Compound, Space group, Case, Method, Computed direct band gap [eV]
Ba2ThCu2Se5, C2/m, -, r2SCAN+D3(BJ)-ATM, 1.041
rubidium cobalt hydride (Rb3CoH6), Fm-3m, "(110) facet, 8.9 Å thin film", HSE06, 2.720
lithium tin bromide (LiSnBr3), R3c, "(11-20) facet, 14.4 Å thin film", PBEsol, 2.751
magnesium silver gallium selenide (Mg2AgGaSe4), I-42m, "(100) facet, 8.9 Å thin film", HISS, 2.470
Cd2OSe, I-42d, "(110) surface, 5.9 Å film", HSE06, 2.078
barium thorium silver selenide (Ba2ThAg2Se5), C2/m, "(100) facet, 6.3 Å thin film", PBEsol, 0.558
orthorhombic perovskite YGaO3, -, "(100) facet, 11.1 Å thin film", HISS, 5.188
Al2 Ga3 P3 Sb2, Imm2, "(100) facet, 4.0 Å thin film", HSE06, 2.292